First-principles data

HfPd2Mn [I4/mmm]; DFT (r2SCAN); volume: 16.2 Å³ per atom
manganese hafnium nitride MnHfN2 [P3m1], using the ZnHfN2 cell parameters; hybrid DFT (HSE06) (remark: without LO-TO splitting); highest zone-center phonon: 727 cm⁻¹
Sn4Se3Te [R-3m], +1.5% biaxial strain parallel to (0001); GAM; volume: 32.5 Å³ per atom
BaSr2Tl3S3Cl3 [Cm], +1% biaxial strain parallel to (001); hybrid DFT (HSE06); calculated smallest direct gap: 3.375 eV
SrLa2Te2F4 [I4/mmm]; DFT (r2SCAN); electron effective mass: 0.49 electron masses
In2Al3As2Sb3 [R3m], -4.5% (0001) biaxial strain, out-of-plane dimension fixed; SevenNet-0 (machine-learned potential); lowest optical phonon at the zone centre (negative if imaginary): 24.45 cm⁻¹
intermetallic BaMg2AgAu [I4mm]; PET-OMat-S (machine-learned potential) (remark: without LO-TO splitting); highest zone-center phonon: 218 cm⁻¹
lithium magnesium cadmium arsenide Li2MgCdAs2 [P-4m2]; LAK; calculated band gap: 1.66 eV
CaAg2La [Fm-3m]; HISS; volume: 27.4 Å³ per atom
Sc2Si2O7 [P21/c]; DFT-PBEsol; formation energy: -3.24 eV per atom
Zn4Br7Cl [Fmm2]; rVV10; calculated band gap: 2.48 eV
intermetallic Ta6MoRh [Cmmm]; PET-MAD-S 1.6 (machine-learned potential) (remark: without LO-TO splitting); highest zone-center phonon: 202 cm⁻¹